Simulation summary

InNdCs2Cl6 (P21/c, no. 14) by r2SCAN+rVV10 → cell volume per atom 35 Å³/atom
Ag2Ca5Ge (I4/mcm, no. 140) by r²SCAN → silver 4d occupation number per atom 9.9, occupied Ag 4d band center relative to the Fermi level -5.15 eV, germanium 4s occupation number per atom 1.8, occupied Ge 4s band center relative to the Fermi level -7.90 eV, germanium 4p occupation number per atom 4.3, occupied Ge 4p band center relative to the Fermi level -1.61 eV
Sr2HgI4 (R-3m) by r2SCAN+rVV10 → effective mass of electrons in the (001) plane 0.56 m_0
FeLi3H7 (Cm, no. 8) by r²SCAN → electron effective mass 1.50 m_0
Zn2CuPd8 (C2/m, no. 12) by r²SCAN → density of states at the Fermi energy 0.73 per eV per atom
FeIrO5 (P-1) by r2SCAN+U → formation energy per atom -0.9 eV/atom
Ca2UO5 (P21/c) by r2SCAN + spin-orbit coupling → electronic band gap at the r2SCAN+SOC level 2.12 eV
K2Rb4SbAs (P-6m2, no. 187) by r2SCAN+rVV10 → magnitude of C_Q(As) 2.22 MHz, highest zero-field quadrupole resonance frequency of the As nuclei 1.11 MHz